[HSE06 ΔSCF on r2SCAN+rVV10 geometries] bare zinc-blende ZnS(110), surface S atom (bonded to Zn, and to Si of the adsorbate; 1.8 Å above the adsorbate-free surface's top heavy atom) beside reacted SiCl4 (split into Cl3Si (on S and Zn) and Cl (on Zn)), coverage 0.82 per nm² (remark: its lab check passed, but had no case like this; other products may be lower): S 2p3/2 binding energy (referenced to the vacuum level of the adsorbate-free surface, calibrated to one measured line) = 166.88 eV, S 2p3/2 binding energy shift relative to the substrate peak = -0.17 eV